DFT results

| formula | case | functional | remark | result |
|---|---|---|---|---|
| subsurface interstitial Cl under the Si/Ti-terminated Ti5Si3(0001) surface | 2.1 Cl atoms/nm², most stable site up to 2.15 Å deep | BEEF-vdW on rescaled rev-vdW-DF2 geometries | the same calculation in rev-vdW-DF2 missed its lab check on pure metals; run without spin, though it may be magnetic | Cl absorption energy relative to gas-phase HCl − ½ H2 (negative = exothermic) -0.18 eV; energy relative to the adsorbed state Cl* 2.43 eV |
| N at a subsurface interstitial site of Al-terminated Al3Ta(110) | 1.4 N atoms/nm², most stable site 2.15 to 5 Å deep | rev-vdW-DF2 | this method missed its lab check on pure metals | absorption energy of N relative to NH3(g) − 3/2 H2(g) (negative = exothermic) 1.10 eV; energy relative to the adsorbed state N* 1.13 eV |
| interstitial B in the subsurface of ferromagnetic Ni(100) | 1.8 B atoms/nm², most stable site 2.15 to 4.3 Å deep | BEEF-vdW on rescaled rev-vdW-DF2 geometries | the same calculation in rev-vdW-DF2 missed its lab check on pure metals | absorption energy of B relative to BH3(g) − 3/2 H2(g) (negative = exothermic) -0.71 eV; energy relative to the adsorbed state B* 0.73 eV |
| S at a subsurface interstitial site of Ti(0001) | 1.9 S atoms/nm², most stable site up to 2.15 Å deep | rev-vdW-DF2 | this method missed its lab check on pure metals; magnetic, but relaxed without spin | absorption energy (S referenced to gas-phase H2S − H2, negative = exothermic) -2.16 eV; energy relative to the adsorbed state S* 1.30 eV |
| S at a subsurface interstitial site of Mo(100) | 1.3 S atoms/nm², most stable site 2.15 to 4.3 Å deep | rev-vdW-DF2 | this method missed its lab check on pure metals | absorption energy (S referenced to gas-phase H2S − H2, negative = exothermic) 3.33 eV; energy relative to the adsorbed state S* 6.78 eV |
| Cl occupying an interstitial site under the (131) surface of TiSi2 in the C54 structure with mixed Si/Ti termination | axes a < b < c, 1.4 Cl atoms/nm², most stable site 2.15 to 4.3 Å deep | rev-vdW-DF2 | this method missed its lab check on pure metals; a host atom moved far off its site; metastable, as a structure with a displaced host atom lies over 1 eV lower | Cl absorption energy relative to gas-phase HCl − ½ H2 (negative = exothermic) 4.35 eV; energy relative to the adsorbed state Cl* 6.37 eV |
| N at a subsurface interstitial site of Si-terminated NbSi2(10-12) | 1.0 N atoms/nm², most stable site 2.15 to 4.3 Å deep | BEEF-vdW on rescaled rev-vdW-DF2 geometries | the same calculation in rev-vdW-DF2 missed its lab check on pure metals | absorption energy of N relative to NH3(g) − 3/2 H2(g) (negative = exothermic) 2.29 eV; energy relative to the adsorbed state N* 2.57 eV |
| interstitial fluorine beneath the stepped Rh(211) surface | 1.4 F atoms/nm², most stable site up to 2.15 Å deep | RPBE on rescaled rev-vdW-DF2 geometries | the same calculation in rev-vdW-DF2 missed its lab check on pure metals; a host atom moved far off its site | F absorption energy relative to gas-phase HF − ½ H2 (negative = exothermic) 3.97 eV; energy relative to the adsorbed state F* 4.26 eV |